Simulation summary

With r2SCAN+rVV10, we obtain for Sc2GeO5 [C2/c, no. 15] a shear modulus of 58 GPa and an elastic modulus (E) of 152 GPa.
Calculations on Cd4BeIn2Te8 [I-4m2, no. 119] with r2SCAN+rVV10 yield a shear modulus of 16 GPa and an elastic modulus (E) of 43 GPa.
With r2SCAN+rVV10, we obtain for Pd5AlI2 [I4/mmm, no. 139] a shear modulus of 26 GPa and an elastic modulus (E) of 65 GPa.
Calculations on Pd2InAs [P21/c, no. 14] with DFT-r2SCAN yield a shear modulus of 36 GPa and an elastic modulus (E) of 98 GPa.
With DFT-r2SCAN, we obtain for Ag2MgSnS4 [P-42m, no. 111] a shear modulus of 15 GPa and an elastic modulus (E) of 42 GPa.
With DFT-r2SCAN, we obtain for Cr4GeSe8 [F-43m, no. 216] a shear modulus of 27 GPa and an elastic modulus (E) of 70 GPa.
Calculations on TiNb3Al2C2 [P3m1] with DFT-r2SCAN yield a shear modulus of 122 GPa and an elastic modulus (E) of 298 GPa.
Calculations on AgMoO2(AsO4) [P212121] with DFT-r2SCAN yield a shear modulus of 25 GPa and an elastic modulus (E) of 61 GPa.
With r2SCAN+rVV10, we obtain for PdTi2Se4 [C2/m, no. 12] a shear modulus of 35 GPa and an elastic modulus (E) of 91 GPa.
With DFT-r2SCAN, we obtain for Ti3GeO8 [P2/m] a shear modulus of 126 GPa and an elastic modulus (E) of 321 GPa.
Calculations on inverse perovskite Ti3InN with DFT-r2SCAN yield a shear modulus of 68 GPa and an elastic modulus (E) of 177 GPa.
With r2SCAN+rVV10, we obtain for AgGa5Te8 [P-42m, no. 111] a shear modulus of 18 GPa and an elastic modulus (E) of 47 GPa.